DFT results

intermetallic Ru2TiSn in P4/mmm was studied in r2SCAN meta-GGA, where its lightness (L*) equals 78, its redness (a*) equals -2, its b* coordinate in CIELAB colour space equals -1 and its C*_ab equals 2.